Calculated properties

NiCaP₂O₇ [P-1, #2]
functional: r2SCAN+U
net spin moment: 0.0 Bohr magnetons per atom